Simulation summary

At the spin-polarised G0W0 from HSE06 (with r2SCAN+U's spin-orbit coupling added) level, MgZn4VO6 in C2/m (start: HSE06) shows a fundamental gap from one-shot GW on top of HSE06 including spin–orbit effects of 1.75 eV, a conduction band edge spin splitting (HSE06+G0W0 with SOC) of 0.00 eV and a HSE06+G0W0+SOC energy of the lowest empty d level relative to the conduction band minimum of 3.60 eV.
According to spin-polarised G0W0 from HSE06 (with r2SCAN+U's spin-orbit coupling added), FeVO3 in #148 (start: HSE06) has a fundamental gap from one-shot GW on top of HSE06 including spin–orbit effects of 1.63 eV, a conduction band edge spin splitting (HSE06+G0W0 with SOC) of 1.92 eV and a HSE06+G0W0+SOC energy of the lowest empty d level relative to the conduction band minimum of 0.00 eV.
According to spin-polarised G0W0 from HSE06 (with r2SCAN+U's spin-orbit coupling added), YNiO3 in P21/c (start: HSE06) has a fundamental gap from one-shot GW on top of HSE06 including spin–orbit effects of 1.52 eV, a conduction band edge spin splitting (HSE06+G0W0 with SOC) of 0.88 eV and a HSE06+G0W0+SOC energy of the lowest empty d level relative to the conduction band minimum of 0.00 eV.
According to spin-polarised G0W0 from HSE06 (with r2SCAN+U's spin-orbit coupling added), Co2MnO3 in #44 (start: HSE06) has a fundamental gap from one-shot GW on top of HSE06 including spin–orbit effects of 2.20 eV, a conduction band edge spin splitting (HSE06+G0W0 with SOC) of 0.00 eV and a HSE06+G0W0+SOC energy of the lowest empty d level relative to the conduction band minimum of 1.63 eV.
At the spin-polarised G0W0 from HSE06 (with PBEsol+U's spin-orbit coupling added) level, FeF3 in Cmcm (start: HSE06) shows a fundamental gap from one-shot GW on top of HSE06 including spin–orbit effects of 4.57 eV, a conduction band edge spin splitting (HSE06+G0W0 with SOC) of 0.00 eV and a HSE06+G0W0+SOC energy of the lowest empty d level relative to the conduction band minimum of 0.00 eV.
At the spin-polarised G0W0 from HSE06 (with r2SCAN+U's spin-orbit coupling added) level, Mg6Ni3Fe2O12 in #12 (start: HSE06) shows a fundamental gap from one-shot GW on top of HSE06 including spin–orbit effects of 4.13 eV, a conduction band edge spin splitting (HSE06+G0W0 with SOC) of 2.05 eV and a HSE06+G0W0+SOC energy of the lowest empty d level relative to the conduction band minimum of 0.00 eV.
According to spin-polarised G0W0 from HSE06 (with r2SCAN+U's spin-orbit coupling added), InMoO3 in Pnma (start: HSE06) has a fundamental gap from one-shot GW on top of HSE06 including spin–orbit effects of 1.06 eV, a conduction band edge spin splitting (HSE06+G0W0 with SOC) of 0.00 eV and a HSE06+G0W0+SOC energy of the lowest empty d level relative to the conduction band minimum of 2.12 eV.
At the spin-polarised G0W0 from HSE06 (with r2SCAN+U's spin-orbit coupling added) level, HgNiTi2O6 in #148 (start: HSE06) shows a fundamental gap from one-shot GW on top of HSE06 including spin–orbit effects of 3.92 eV, a conduction band edge spin splitting (HSE06+G0W0 with SOC) of 0.00 eV and a HSE06+G0W0+SOC energy of the lowest empty d level relative to the conduction band minimum of 0.26 eV.
At the spin-polarised G0W0 from HSE06 (with PBEsol+U's spin-orbit coupling added) level, GeV2O4 in #227 (start: HSE06) shows a fundamental gap from one-shot GW on top of HSE06 including spin–orbit effects of 2.44 eV, a conduction band edge spin splitting (HSE06+G0W0 with SOC) of 0.00 eV and a HSE06+G0W0+SOC energy of the lowest empty d level relative to the conduction band minimum of 0.96 eV.
According to spin-polarised G0W0 from HSE06 (with r2SCAN+U's spin-orbit coupling added), NaFeCr4S8 in #216 (start: HSE06) has a fundamental gap from one-shot GW on top of HSE06 including spin–orbit effects of 1.89 eV, a conduction band edge spin splitting (HSE06+G0W0 with SOC) of 1.34 eV and a HSE06+G0W0+SOC energy of the lowest empty d level relative to the conduction band minimum of 0.00 eV.
According to spin-polarised G0W0 from HSE06 (with r2SCAN+U's spin-orbit coupling added), CdInSnMoO6 in #146 (start: HSE06) has a fundamental gap from one-shot GW on top of HSE06 including spin–orbit effects of 1.60 eV, a conduction band edge spin splitting (HSE06+G0W0 with SOC) of 0.00 eV and a HSE06+G0W0+SOC energy of the lowest empty d level relative to the conduction band minimum of 2.00 eV.
According to spin-polarised G0W0 from HSE06 (with PBEsol+U's spin-orbit coupling added), LiFeCr4S8 in P-1 (start: HSE06) has a fundamental gap from one-shot GW on top of HSE06 including spin–orbit effects of 1.29 eV, a conduction band edge spin splitting (HSE06+G0W0 with SOC) of 1.31 eV and a HSE06+G0W0+SOC energy of the lowest empty d level relative to the conduction band minimum of 0.00 eV.